Computed values

## scandium trialuminide (Al3Sc) [Pm-3m], L1_2 structure, uniaxial tension along [110], all other stress components relaxed
DFT-PBEsol results
true tensile stress σ at ε = 1%: 1.77 GPa
true tensile stress σ at ε = 2.5%: 4.10 GPa
true tensile stress σ at ε = 5%: 6.91 GPa
true tensile stress σ at ε = 7.5%: 8.48 GPa
true tensile stress σ at ε = 10%: 8.94 GPa
true tensile stress σ at ε = 12.5%: 9.56 GPa